Crystal & Space group & System & Functional & Remark & Result \\
\hline
Si-I & - & substitutional Pd impurity (PdSi), charge +1, spin 1/2, about C3v symmetry, nucleus: Si with 3 Si at 2.34 to 2.38 Å and 1 Pd at 2.38 Å, 3.99 Å from the atom with the most spin, mean of 3 alike & r²SCAN on HSE06 geometries & - & ∫(ρ↑ − ρ↓) dV over the atom's Voronoi cell 0.039 electrons \\
zinc-blende GaAs & F-43m & vacancy of Ga next to interstitial H, charge -1, spin 1/2, about Cs symmetry, nucleus: Ga with 4 As at 2.46 to 2.49 Å, 2.47 Å from the atom with the most spin, mean of 2 alike & r²SCAN on HSE06 geometries & probably depends on the cell's size & ∫(ρ↑ − ρ↓) dV over the atom's Voronoi cell 0.027 electrons \\
β-Si3N4 & - & O–O defect pair (O_i–O_i), charge -1, spin 1/2, about C1 symmetry, nucleus: Si with 1 O at 1.59 Å and 3 N at 1.69 to 1.71 Å, 1.71 Å from the atom with the most spin & HSE06 & - & ∫(ρ↑ − ρ↓) dV over the atom's Voronoi cell -0.001 electrons; local s-channel spin population (PAW-sphere projection) -0.003 electrons; atomic p spin population ρp (PAW sphere) -0.004 electrons; d-projected spin magnetization within the atom's PAW sphere 0.006 electrons \\
4H-SiC & P6_3mc & vacancy–As defect pair (VC–AsSi), 4H polytype, charge +2, spin 1/2, on the hexagonal site of C and the hexagonal site of Si, about C3v symmetry, nucleus: Si with 4 C at 1.88 to 1.91 Å, 6.16 Å from the atom with the most spin, mean of 3 alike & DD-PBE0 on HSE06 geometries & - & ∫(ρ↑ − ρ↓) dV over the atom's Voronoi cell 0.008 electrons \\
cassiterite (SnO2) & - & Sn monovacancy (VSn), charge -1, spin 1/2, about C1 symmetry, nucleus: Sn with 6 O at 2.04 to 2.09 Å, 4.13 Å from the atom with the most spin & HSE06 & the state is in doubt & ∫(ρ↑ − ρ↓) dV over the atom's Voronoi cell 0.000 electrons; d-projected spin magnetization within the atom's PAW sphere 0.001 electrons \\
zinc-blende SiGe & - & H–vacancy defect pair (H_i–V_Si), an ordered alloy, charge -1, spin 1, about C3v symmetry, nucleus: Si with 4 Ge at 2.40 to 2.41 Å, 6.19 Å from the atom with the most spin, mean of 6 alike & PBEsol on HSE06 geometries & - & ∫(ρ↑ − ρ↓) dV over the atom's Voronoi cell 0.018 electrons \\
monoclinic HfO2 & P2_1/c & substitutional Cu impurity at the Hf site (CuHf), charge +1, spin 1, about C1 symmetry, nucleus: Hf with 7 O at 2.06 to 2.17 Å, 4.44 Å from the atom with the most spin & DD-PBE0 on HSE06 geometries & a lower, rearranged state exists; the ground state is unsure & ∫(ρ↑ − ρ↓) dV over the atom's Voronoi cell -0.017 electrons \\
alpha-quartz SiO2 & P3_221 & P–N defect pair (PSi–NO), charge -1, spin 1/2, about C1 symmetry, nucleus: P with 1 N at 1.56 Å and 3 O at 1.65 to 1.79 Å, part of the defect and with the most spin & PBEsol on HSE06 geometries & this charge is never the stable one & ∫(ρ↑ − ρ↓) dV over the atom's Voronoi cell 0.451 electrons \\
Si2N2O & Cmc21 & vacancy of N next to a vacancy of Si, charge +1, spin 1, about C1 symmetry, nucleus: Si with 1 O at 1.61 Å and 3 N at 1.70 to 1.95 Å, 6.61 Å from the atom with the most spin & PBEsol on HSE06 geometries & - & ∫(ρ↑ − ρ↓) dV over the atom's Voronoi cell 0.014 electrons \\
wurtzite ZnO & P63mc & Mn on Zn's site, charge +1, spin 2, about Cs symmetry, nucleus: Mn with 4 O at 1.88 to 1.94 Å, part of the defect and with the most spin & HSE06 & - & ∫(ρ↑ − ρ↓) dV over the atom's Voronoi cell 3.737 electrons; local s-channel spin population (PAW-sphere projection) 0.020 electrons; atomic p spin population ρp (PAW sphere) 0.048 electrons; d-projected spin magnetization within the atom's PAW sphere 3.614 electrons \\
zircon-type HfSiO4 & - & O monovacancy (VO), charge -1, spin 1/2, about Cs symmetry, nucleus: Si with 3 O at 1.69 Å, 2.91 Å from the atom with the most spin & HSE06 & this charge is never the stable one & ∫(ρ↑ − ρ↓) dV over the atom's Voronoi cell 0.093 electrons; atomic p spin population ρp (PAW sphere) 0.006 electrons; d-projected spin magnetization within the atom's PAW sphere 0.012 electrons \\
HfZrO4 & Pc & substitutional Fe impurity at the Hf site (FeHf), polar orthorhombic phase, Hf and Zr in alternate (001) planes, charge +2, spin 2, about C1 symmetry, nucleus: Zr with 7 O at 2.01 to 2.35 Å, 3.28 Å from the atom with the most spin & DD-PBE0 on HSE06 geometries & a lower, rearranged state exists; the ground state is unsure & ∫(ρ↑ − ρ↓) dV over the atom's Voronoi cell 0.005 electrons \\
monoclinic ZrO2 & P2_1/c & H–N defect pair (H_i–N_O), charge -1, spin 1/2, on the O site with 3 Zr at a mean 2.09 Å, about C1 symmetry, nucleus: Zr with 7 O at 2.09 to 2.27 Å, 3.3 Å from the atom with the most spin & DD-PBE0 on HSE06 geometries & this charge is never the stable one & ∫(ρ↑ − ρ↓) dV over the atom's Voronoi cell 0.168 electrons \\
bixbyite In2O3 & - & F–F defect pair (F_i–F_O), charge +1, spin 1/2, about C1 symmetry, nucleus: F with 3 In at 2.12 to 2.28 Å and 1 F at 2.41 Å, part of the defect, 4.31 Å from the atom with the most spin & HSE06 & - & ∫(ρ↑ − ρ↓) dV over the atom's Voronoi cell 0.000 electrons \\
InGaZnO4 & P2/m & substitutional Co impurity at the Ga site (CoGa), Ga and Zn ordered in rows, charge +1, spin 3/2, about Cs symmetry, nucleus: Zn with 4 O at 1.97 to 2.01 Å, 3.36 Å from the atom with the most spin, mean of 2 alike & HSE06 & the ground state is unsure & ∫(ρ↑ − ρ↓) dV over the atom's Voronoi cell 0.007 electrons; local s-channel spin population (PAW-sphere projection) 0.001 electrons; atomic p spin population ρp (PAW sphere) 0.003 electrons; d-projected spin magnetization within the atom's PAW sphere 0.004 electrons \\
hexagonal La2O3 & P-3m1 & vacancy of O next to a vacancy of O, charge -2, spin 1, on the O site with 6 La at a mean 2.73 Å and the O site with 4 La at a mean 2.39 Å, about Cs symmetry, nucleus: La with 6 O at 2.34 to 2.73 Å, 6.73 Å from the atom with the most spin, mean of 2 alike & r²SCAN on HSE06 geometries & - & ∫(ρ↑ − ρ↓) dV over the atom's Voronoi cell 0.007 electrons \\
cubic Y2O3 & Ia-3 & H at an interstitial site (H_i), charge 0, spin 1/2, about C3 symmetry, nucleus: Y with 6 O at 2.25 to 2.33 Å, 4.2 Å from the atom with the most spin, mean of 3 alike & PBEsol on HSE06 geometries & this charge is never the stable one & ∫(ρ↑ − ρ↓) dV over the atom's Voronoi cell 0.001 electrons \\
wurtzite GaN & P6_3mc & Fe at an interstitial site (Fe_i), charge +3, spin 5/2, about C3v symmetry, nucleus: Ga with 4 N at 1.88 to 2.06 Å and 1 Fe at 2.54 Å, 2.54 Å from the atom with the most spin, mean of 3 alike & PBEsol on HSE06 geometries & - & ∫(ρ↑ − ρ↓) dV over the atom's Voronoi cell 0.006 electrons \\
tetragonal SrTiO3 & - & substitutional Cu impurity at the Ti site (CuTi), charge -1, spin 1, about C1 symmetry, nucleus: Ti with 6 O at 1.87 to 2.04 Å, 3.85 Å from the atom with the most spin, mean of 3 alike & DD-PBE0 on HSE06 geometries & some of the distortion may be the host's own & ∫(ρ↑ − ρ↓) dV over the atom's Voronoi cell 0.014 electrons \\